Simulation summary

1. melt-quenched amorphous InGaZnO4 (quench rate 3 K/ps), O atom (neighbours Ga at 1.80 Å (which has 4 O), Zn at 1.94 Å (4 O), Zn at 1.99 Å (5 O); 3.3 Å from the defect) at an O vacancy (charge 0; the missing O was bonded to 2 In, 1 Ga and 1 Zn; nearest metals Ga at 1.5 Å, Zn at 1.8 Å, In at 2.0 Å, In at 2.5 Å and Zn at 3.3 Å): LAK on r2SCAN geometries (remark: such values missed their lab check; a learned potential made the glass) quadrupole coupling C_Q of ¹⁷O -4.64 MHz, field-gradient asymmetry η 0.42